| Compound | Space group | Case | Functional | N(E) within ~0.4 eV of EF [states/eV per atom] |
|---|---|---|---|---|
| Al | R-3m | - | r2SCAN+SOC | 0.209 |
| intermetallic RuRh5 | P2/m | - | DFT-r2SCAN | 1.176 |
| intermetallic Ru3RhSn8 | P422 | -1% (100) biaxial strain | rev-vdW-DF2 | 0.561 |
| yttrium rhodium germanide Y2Rh3Ge | R-3m | - | HSE12 | 0.374 |